At the MACE-MPA-0 (machine-learned potential) level, the Y-Ga-Al compound Y6Ga2Al in P-62m, no. 189 shows a lowest q = 0 optical phonon frequency ν_opt (minus sign if imaginary) of 48.51 cm^-1.
At the rev-vdW-DF2 level, a V_S^{0} center (site 3 of 4) in NbW2MoS8 (niobium tungsten molybdenum sulfide) in Pmm2, no. 25 (24-atom cell, from the pure elements) shows a ΔEf of 2.89 eV.
At the MACE-MPA-0 (machine-learned potential) level, the (100) surface of BaCoSi in P4/nmm (3.9 Å film) shows a surface formation energy of 0.77 J m⁻².
At the DFT (LDA) level, the (100) surface of Y2InSn2 in P4/mbm (7.7 Å film) shows a work function φ of 3.72 eV.
According to optB88-vdW, NbSnSe4 in C2/m has a density of states N(E) averaged over approximately EF ± 0.2 eV of 0.459 states/eV per atom.
At the r²SCAN+D4 level, a H_i^{0} center in hexagonal LaH3O3 in P63/m, no. 176 (28-atom cell) shows a net spin magnetisation per cell of 1 μ_B and a highest spin magnetic moment among all atomic sites of 0.030 μ_B.
According to HSEsol, the (010) surface of Cd4HgSe2Te3 in R3m, no. 160 (6.7 Å film) has an electron affinity (EA) of 3.83 eV.
At the DFT (r2SCAN) level, In3Al2SbAs4 in Cm shows a calculated density of 5.000 g/cc, a mean NN distance of 2.540 Å, a unit-cell edge length a of 14.14 Å, a cell length b of 4.250 Å, a cell parameter along the c axis of 10.42 Å and an angle between the a and c axes of the conventional cell of 119.6 °.
At the PET-MAD-S 1.6 (machine-learned potential) level, the (110) surface of Zr3RhN (zirconium rhodium nitride) in Cmcm, no. 63 (9.4 Å film) shows a surface formation energy of 2.15 J m⁻².
According to hybrid DFT (HSE06), the (101) surface of Ta-Mo-Ni compound Ta5Mo4Ni in P4/mmm, no. 123 (9.4 Å film) has a calculated Eg of 0.00 eV.
According to HSE12s, a V_Ti^{0} center in Ti-Ir-Rh-In compound Ti3IrRhIn3 in P-6, no. 174 (24-atom cell) has a density of states N(E) averaged over approximately EF ± 0.4 eV of 0.445 states/eV per atom.
At the DFT (r2SCAN) level, a Mo_Ir^{0} center (site 2 of 3) in Mo-Cr-Ir compound Mo2CrIr5 in Amm2, no. 38 (32-atom cell) shows an average outward displacement of the defect's nearest neighbors of 0.004 Å and a maximum host-atom displacement of 0.040 Å.